Computed values

compound & symmetry & case & theory & remark & highest phonon wavenumber at q = 0 (without LO–TO splitting) [1/cm] \\
\hline
PtV$_{3}$Hf$_{2}$ & R$\bar{3}$m & -0.75% uniaxial strain along [0001] & GGA-PBEsol & without LO-TO splitting & 339 \\